DFT results

At the r2SCAN level, Y₃Cu₂Al(110) surface [#123] (4.9 Å film) shows a surface formation energy of 1.15 J m⁻².

According to PBEsol, Ta₃IrRh₂(101) surface [#123] (8.3 Å film) has a surface formation energy of 3.06 J m⁻².

According to r2SCAN, Sc₃Pt₂Ga₃(101̄0) surface [#189] (12.2 Å film) has a surface formation energy of 1.63 J m⁻².

At the r2SCAN level, Ca₅Au₄Ge(101) surface [#123] (10.4 Å film) shows a surface formation energy of 0.93 J m⁻².

At the PBEsol level, Y₄ZnAl₃(110) surface [#123] (5.0 Å film) shows a surface formation energy of 1.18 J m⁻².

At the HSE06 level, the (010) surface of BaPt2InSn [P21/m] (9.3 Å film) (remark: doubtful: it includes the strain energy of another functional's geometry) shows a surface formation energy of 0.76 J m⁻².

According to r2SCAN, PbSnSSe(010) surface [#8] (4.2 Å film) has a surface formation energy of 0.24 J m⁻².

According to PET-OMat-S (machine-learned potential), HfNbCS(112̄0) surface [#187] (5.0 Å film) has a surface formation energy of 2.01 J m⁻².

At the optB88-vdW level, Ti₅NbCo₄(110) surface [#123] (4.2 Å film) (remark: doubtful: it includes the strain energy of another functional's geometry) shows a surface formation energy of 2.07 J m⁻².

According to HSEsol, IrPtSn₄(101) surface [#123] (14.8 Å film) (remark: doubtful: it includes the strain energy of another functional's geometry) has a surface formation energy of 0.88 J m⁻².

According to MACE-MPA-0 (machine-learned potential), Ir₃Co₄(112̄0) surface [#160] (6.6 Å film) has a surface formation energy of 2.47 J m⁻².

According to PBEsol, TaPtAl(110) surface [#216] (14.9 Å film) has a surface formation energy of 2.60 J m⁻².

At the vdW-DF2 level, C1b MnRhSb(110) surface (4.2 Å film) (remark: doubtful: it includes the strain energy of another functional's geometry) shows a surface formation energy of 0.87 J m⁻².

At the HSEsol level, ZnMoN₂(112̄0) surface [#186] (7.2 Å film) (remark: doubtful: it includes the strain energy of another functional's geometry) shows a surface formation energy of 2.86 J m⁻².

At the LDA level, NiSbAs(110) surface [#31] (8.9 Å film) shows a surface formation energy of 0.80 J m⁻².

According to PBEsol, Cd₄SnSe₅(110) surface [#139] (11.4 Å film) has a surface formation energy of 0.28 J m⁻².

According to LDA, the (11-20) surface of Ba2AgSi [R3m] (4.6 Å film) (remark: doubtful: it includes the strain energy of another functional's geometry) has a surface formation energy of 0.71 J m⁻².

According to r2SCAN, SrPtGe₃(100) surface [#107] (6.7 Å film) has a surface formation energy of 0.81 J m⁻².

At the PBEsol level, Nb₃N(100) surface [#62] (5.5 Å film) shows a surface formation energy of 2.47 J m⁻².

At the PBEsol level, YCu₂Ga₂(100) surface [#129] (4.0 Å film) shows a surface formation energy of 1.41 J m⁻².

According to r2SCAN, Ti₂VSi₆(001) surface [#21] (12.9 Å film) has a surface formation energy of 1.93 J m⁻².

At the WC level, HgInPSe(112̄0) surface [#160] (8.4 Å film) (remark: doubtful: it includes the strain energy of another functional's geometry) shows a surface formation energy of 0.47 J m⁻².

At the r2SCAN+SOC level, Cs₂PdTe₂(010) surface [#71] (8.2 Å film) (remark: doubtful: it includes the strain energy of another functional's geometry) shows a surface formation energy of 0.32 J m⁻².

At the PBEsol level, ScZrRuCo(110) surface [#216] (6.7 Å film) shows a surface formation energy of 2.16 J m⁻².